DFT results

gaseous Mo(PMe3)2⁻, sextet, anion of: bis(trimethylphosphine)molybdenum by ωB97M-V//ωB97X-D3(BJ) (remark: the doublet is spin-contaminated, so the true gap may differ much; a ground state's spin is unsure; more diffuse functions might bind the anion more; the ion is at best metastable) → electronic energy of the doublet state relative to the sextet state 0.28 eV
gaseous MoF2⁻, sextet, anion of: molybdenum difluoride by B2GP-PLYP-D3(BJ)//ωB97X-D3(BJ) (remark: the doublet is spin-contaminated, so the true gap may differ much; a ground state's spin is unsure) → electronic energy of the doublet state relative to the sextet state 0.67 eV
gaseous Mo(CO)(PF3)⁺, sextet, cation of: carbonyl(trifluorophosphine)molybdenum by PBE0-D3(BJ)//ωB97X-D3(BJ) (remark: the doublet is spin-contaminated, so the true gap may differ much; a ground state's spin is unsure) → electronic energy of the doublet state relative to the sextet state 0.58 eV
gaseous OsO⁺, sextet, cation of: osmium monoxide by ωB97M-V//ωB97X-D3(BJ) (remark: the doublet is spin-contaminated, so the true gap may differ much; a ground state's spin is unsure) → electronic energy of the doublet state relative to the sextet state 0.08 eV